Simulation summary

With r²SCAN-D4//ωB97X-D3(BJ), we obtain for the gas-phase dissociation MoEtCl3 → MoCl3 + C2H5 (remark: not checked against measurements) a ΔE_diss(0 K) of 2.20 eV. Calculations on gas-phase GeH2(NH3) fragmentation yielding GeH2 and NH3 with B2GP-PLYP-D3(BJ)//ωB97X-D3(BJ) (remark: not checked against measurements) yield a ΔE_diss(0 K) of 0.91 eV. With CCSD(T)//ωB97X-D3(BJ), we obtain for the gas-phase dissociation TiCl2(NH2) → TiCl(NH2) + Cl (remark: not checked against measurements) a ΔE_diss(0 K) of 4.95 eV. Calculations on the gas-phase dissociation SiCpMe2 → SiCpMe + CH3 with CCSD(T)//ωB97X-D3(BJ) (remark: not checked against measurements) yield a ΔE_diss(0 K) of 2.14 eV. With PBE0-D3(BJ)//ωB97X-D3(BJ), we obtain for the gas-phase dissociation Nb(NtBu)Br3 → Nb(NtBu)Br2 + Br (remark: not checked against measurements) a ΔE_diss(0 K) of 3.93 eV. With r²SCAN-D4//ωB97X-D3(BJ), we obtain for the gas-phase dissociation GaH2(OiPr) → GaH2 + OiPr (remark: not checked against measurements) a ΔE_diss(0 K) of 3.88 eV. Calculations on the gas-phase dissociation AlMe2(NCO) → AlMe2 + NCO with ωB97M-V//ωB97X-D3(BJ) (remark: not checked against measurements) yield a ΔE_diss(0 K) of 5.53 eV. With CCSD(T)//ωB97X-D3(BJ), we obtain for the gas-phase dissociation nBuOH → CH2CH2OH + C2H5 (parent molecule: 1-butanol) (remark: not checked against measurements) a ΔE_diss(0 K) of 3.75 eV. Calculations on the gas-phase dissociation BaI2 → BaI + I with ωB97M-V//ωB97X-D3(BJ) (remark: not checked against measurements) yield a ΔE_diss(0 K) of 3.83 eV. Calculations on the gas-phase dissociation C5F12 → CF3CF2CFCF2CF3 + F (parent molecule: perfluoropentane) with B2GP-PLYP-D3(BJ)//ωB97X-D3(BJ) (remark: not checked against measurements) yield a ΔE_diss(0 K) of 4.71 eV. Calculations on the gas-phase dissociation Al(OEt)2 → Al(OEt) + OEt with r²SCAN-D4//ωB97X-D3(BJ) (remark: not checked against measurements; a structure keeps a stray imaginary mode) yield a ΔE_diss(0 K) of 2.77 eV. Calculations on the gas-phase dissociation Ni(MeCp)(OH) → Ni(OH) + MeCp with PBE0-D3(BJ)//ωB97X-D3(BJ) (remark: not checked against measurements) yield a ΔE_diss(0 K) of 3.42 eV. With r²SCAN-D4//ωB97X-D3(BJ), we obtain for the gas-phase dissociation AsH2(iPr) → AsH2 + iPr (remark: not checked against measurements) a ΔE_diss(0 K) of 2.20 eV. Calculations on the gas-phase dissociation NbO(OMe) → NbO + OCH3 with PBE0-D3(BJ)//ωB97X-D3(BJ) (remark: not checked against measurements) yield a ΔE_diss(0 K) of 3.97 eV. With r²SCAN-D4//ωB97X-D3(BJ), we obtain for the unimolecular decomposition of TeI2(g) to TeI(g) and I(g) (remark: not checked against measurements) a ΔE_diss(0 K) of 1.50 eV. Calculations on the gas-phase dissociation B(allyl)Me2 → BMe2 + allyl with ωB97M-V//ωB97X-D3(BJ) (remark: not checked against measurements) yield a ΔE_diss(0 K) of 3.79 eV.